DFT results

When an Ar<sub>i</sub> (q = 0) center in CsN<sub>9</sub>Sr [C2/c] (44-atom cell, from the pure elements) is calculated with r2SCAN+D3(BJ) (remark: doubtful: it includes the strain energy of another functional's geometry), the E<sub>f</sub> is 1.21 eV.